First-principles data

PBEsol+DMFT predicts that a Ni substitutional on Al in 3R-copper aluminum dioxide (substitution level 1/7) has a largest long-lived d-shell local moment in the paramagnetic state of 1.800 μB and a highest instantaneous on-site magnetic moment of the d electrons of 1.852 μB.
r2SCAN meta-GGA gives LiLuSTe (11-20) (space group P3m1, trigonal) (12.2 Å thick film) an electron affinity (EA) of 3.0 eV.
r2SCAN meta-GGA predicts that a neutral Te-on-Se antisite in Y8SiTe3Se3 (space group R-3m, rhombohedral) (30-atom host supercell) has a density of states within about 0.4 eV of the Fermi energy of 0.434 states/eV per atom.
HSE06 hybrid DFT predicts that ordered In0.6Ga0.4P (space group Imm2, orthorhombic) has a calculated width of the largest electronic gap close to EF of 1.702 eV and a calculated energy separation between the highest filled and lowest empty states of 1.702 eV.
r²SCAN+rVV10 gives ordered Mo0.5W0.5Ni4 (space group P2/m, monoclinic) a net magnetic moment μ of 0.5 μB per atom.
DFT (PBEsol) predicts that Ba4SbI5 (010) (space group C2/m, monoclinic) (10.1 Å thick film) has a calculated lowest direct band-gap energy E_dir of 1.168 eV.
r2SCAN meta-GGA gives intermetallic ScPdIn2 (space group C2/m, monoclinic) a lattice constant a of 6.388 Å, a b of 6.406 Å and a c of 8.524 Å.
HISS predicts that the (100) surface of K2PdTe2 (potassium palladium telluride) (space group Immm, orthorhombic) (10.0 Å thick film) has a calculated bandgap of 0.0 eV.
DFT (PBEsol) predicts that a neutral vacant Pd site (next to 6 Bi) in intermetallic BaPd2Bi3 (space group R-3m, rhombohedral) (24-atom host supercell) has a density of states within about 0.4 eV of the Fermi energy of 0.393 states/eV per atom.
HSE06 hybrid DFT gives the (100) surface of MgCd2Se3 (magnesium cadmium selenide) (space group C2/m, monoclinic) (11.8 Å thick film) an electron affinity (EA) of 4.0 eV.
r2SCAN meta-GGA gives a Cl substitutional on N in V3Ga2N (vanadium gallium nitride) (space group P4_132, cubic) (substitution level 1/4) a lattice constant a of 6.667 Å, a ⟨d⟩ from the doped site to its 6 NNs of 2.294 Å and a volume change per atom of 5.110 %.
vdW-DF-cx gives the (10-10) surface of Mg3ZnAl3Ge2 (magnesium zinc aluminum germanide) (space group P-62m, hexagonal) (17.5 Å thick film) a vacuum work function of 3.9 eV.
SG4 predicts that a Pb substitutional on Mg (site 1 of 5) in intermetallic Mg15Y (space group P-6m2, hexagonal) (substitution level 1/45) has a substitution energy E_sub of -0.2 eV.
DFT (PBEsol) gives a neutral Ge-on-Si antisite (next to 3 Ge, 2 Si, 2 V and 3 W) in VWGeSi3 (space group Amm2, orthorhombic) (supercell size: 36 atoms, reference: pure elements) an energy of formation of 0.6 eV.
DFT (PBEsol) predicts that the (010) surface of Ag2AsS3 (space group Imm2) (17.1 Å film) (remark: doubtful) has a surface energy of 0.2 J/m².
PET-OMat-S (machine-learned potential) predicts that intermetallic Ba2AgSn2 (space group C2/m, monoclinic) has an E_f of -0.6 eV per atom.